ZnBe2Se3 (zinc beryllium selenide) (Cc) by r2SCAN+rVV10 => net magnetization 0.00 μB per atom
CuZn2InSe4 (I-42m) by r2SCAN => enthalpy of formation -0.70 eV atom⁻¹
beta-magnesium molybdate by HSE06 => electronic part of the relative permittivity (εel) 3.03, min ω_opt(Γ) 51 cm-1, highest zone-centre phonon wavenumber with the longitudinal-optical (LO) correction 1052 cm-1
Cd4ZnS5 (R3m) by HSE06+D3 => enthalpy of formation -0.77 eV atom⁻¹
Ni6Sn2Sb (nickel tin antimonide) (I4mm) by Meep, on r2SCAN+rVV10 => WGP extinction ratio at 365 nm 23.7 dB, 365 nm transmittance as a wire-grid polarizer 65 %
La3NiAu3 (R-3) by r2SCAN+rVV10 => net magnetization 0.00 μB per atom
La3Ag2Zn2Si4 (lanthanum silver zinc silicide) (Immm), (114)-oriented surface by r2SCAN => work function φ 3.70 eV
HfS2 (Pnma) by r2SCAN => cell volume per atom 17.9 Å³ per atom